A neutral Sn vacancy (site 1 of 4) in Sn4SSe7 in Pm (24-atom cell, from the pure elements) was studied in r2SCAN+rVV10 (remark: doubtful: it includes the strain energy of another functional's geometry), where its defect formation energy equals 3.10 eV.
AgSbO3 in P4/mbm was studied in MACE-MPA-0 (machine-learned potential), where its formation energy per atom equals -1.03 eV per atom.